PW91 predicts that hafnium diboride in P6/mmm (in the NbB$_{2}$ lattice) has a density of states N(E) averaged over approximately E$_{F}$ ± 0.2 eV of 0.092 states/eV per atom.
PBE predicts that In$_{4}$GaN$_{3}$As$_{2}$ in R3m (at 5 gigapascals) has a density of states N(E) averaged over approximately E$_{F}$ ± 0.2 eV of 0.176 states/eV per atom.
rev-vdW-DF2 predicts that a 2D sheet of niobium dioxide (uniaxial strain of +1.6% parallel to the shortest primitive vector) (remark: doubtful: the cells may differ in a second way, such as a distortion that only some of them made, so their differences needn't come from the stated change) has a density of states N(E) averaged over approximately E$_{F}$ ± 0.2 eV of 0.652 states/eV per atom, an energy relative to the unstrained structure of 1.440 meV atom⁻¹ and a uniaxial stress as force per unit width (positive for tension) of 2.074 N/m.
PBEsol predicts that Li$_{2}$CoGeO$_{4}$ in P2/m has a density of states N(E) averaged over approximately E$_{F}$ ± 0.2 eV of 0.363 states/eV per atom, an electron spin polarization in an energy window around E$_{F}$ of -99.22 % and a maximum atom-resolved spin moment of 2.474 Bohr magnetons.